Simulation summary

* Ti$_2$Pd$_2$Au$_2$InAl (P$\bar{4}$m2): HISS near-Fermi-level density of states (DOS, window half-width ≈ 0.4 eV) 0.401 states/eV per atom
* ScAuO$_3$ (Cmmm), neutral Sc monovacancy, 30-atom cell, from the pure elements: r²SCAN E$_{form}$ 13.20 eV